{"compound": "cubic aluminum arsenide", "system": "manganese in an interstitial position, at the global minimum of its migration energy profile", "method": "r2SCAN", "remark": "not checked against measurements", "isotropic elastic dipole in charge state +2 with the Fermi level at the VBM (positive for lattice expansion) [eV]": 6.1}
{"compound": "zinc-blende gallium phosphide", "space_group": "F4̄3m", "system": "germanium in an interstitial position, at the global minimum of its migration energy profile", "method": "r2SCAN", "remark": "a rival form or path lies close; not checked against measurements", "isotropic elastic dipole in charge state +2 with the Fermi level at the VBM (positive for lattice expansion) [eV]": 13.9}
{"compound": "zinc-blende ZnS", "system": "tin-on-zinc substitution, charge-state-specific ground-state geometry", "method": "r2SCAN", "remark": "not checked against measurements", "isotropic elastic dipole in charge state +2 with the Fermi level at the VBM (positive for lattice expansion) [eV]": 9.7}